CsZnTlF$_4$ (space group No. 107), ε_[001] = +2%, uniaxial by r²SCAN -> cell parameter a 4.163 Å, c-axis length 14.91 Å, D$_{calc}$ 6.152 g/cm3, mean nearest-neighbour (NN) spacing 2.261 Å, shortest bond length from Tl to its first coordination sphere 2.779 Å, maximum distance from Tl to its first-shell neighbors 2.945 Å
RbYTe2 (space group P63/mmc) by r²SCAN -> enthalpy of formation -1.7 eV/atom
infinite-layer CaCuO$_2$, ε_[110] = +0.75%, uniaxial by WC -> electronic density of states near the Fermi level (within about 0.2 eV) 0.178 states/eV per atom, ⟨v$_F$⟩ 6.631 10⁵ m/s
MnPb$_2$ (space group No. 140), +3% shear deformation between [110] and [001] by LDA -> electronic density of states near the Fermi level (within about 0.2 eV) 0.694 states/eV per atom, maximum spin magnetic moment on a single atom 3.586 Bohr magnetons
Zn$_5$SSe$_2$Te$_2$ (space group No. 160) by Stillinger-Weber (force field) -> elastic modulus C$_{44}$ 29.10 GPa, isotropic Poisson ratio (VRH) 0.321, longitudinal sound velocity v$_l$ (polycrystalline) 5.074 km s⁻¹, isotropic aggregate V$_S$ 2.608 km s⁻¹, θ$_D$^el 299.1 K
GeSO (space group No. 8) by LDA -> V/N 15 A^3/atom
BaHfSb2O8 (space group P-3m1) by SevenNet-0 (machine-learned potential) -> elastic modulus C$_{44}$ 15.73 GPa, isotropic Poisson ratio (VRH) 0.336, longitudinal sound velocity v$_l$ (polycrystalline) 3.807 km s⁻¹, isotropic aggregate V$_S$ 1.894 km s⁻¹, θ$_D$^el 239.0 K
LiVF6 (space group C2/m), -2.4% uniaxial strain along [001] by GGA-PBEsol (remark: without LO-TO splitting) -> ω$_{max}$(Γ) 674 cm⁻¹
ScAlO$_3$ (space group No. 148) by DD-RSH-CAM -> calculated smallest valence-to-conduction band gap at the same k-point 8.423 eV
KTlPdCl3Br (space group Pm) by rVV10 -> conduction-band effective mass 0.80 mₑ
Cs$_3$ReO$_4$ (space group No. 121) by r²SCAN -> lowest zone-center optical phonon frequency (negative if imaginary) 48.94 cm⁻¹, mean clamped-ion dielectric constant 3.261, orientationally averaged refractive index in the long-wavelength limit 1.806
Cs$_2$Rb$_3$AgO$_2$Te (space group No. 25) by MACE-MPA-0 (machine-learned potential) -> V/N 37 A^3/atom
Pd2P4S11O (space group P2) by r²SCAN -> D$_{calc}$ 3.012 g/cm3, mean nearest-neighbour (NN) spacing 1.999 Å, cell parameter a 5.139 Å, lattice constant b 5.210 Å, c-axis length 14.55 Å, conventional-cell β 93.28 deg
Sr$_2$Mn$_2$OSe$_2$F$_2$ (space group No. 139) by PBEsol+DMFT -> calculated band-gap energy 3.4 eV
NbSiAs (space group No. 129), ε$_{biax}$ = -2% in the (110) plane by LDA -> calculated band-gap energy 0.0 eV [experimental value: unstrained NbSiAs (PbFCl type, P4/nmm): band gap 0 eV (a metal, no gap)]
Y2AgCu (space group P4/mmm) by HSE06 (remark: without LO-TO splitting) -> ω$_{max}$(Γ) 154 cm⁻¹